Within PET-OMAD-S (machine-learned potential), TiAl3-type Pd3In ((110) in-plane biaxial strain of +2%, no out-of-plane cell relaxation) is found to have a softest optical mode frequency at q = 0 (negative if unstable) of 119.6 1/cm.

ordered Sn0.5Ge0.5S0.75Se0.25 (Cm, no. 8) ((001) biaxial strain, ε = +1%) was studied in DFT-PBEsol, where its softest optical mode frequency at q = 0 (negative if unstable) equals 53.54 1/cm.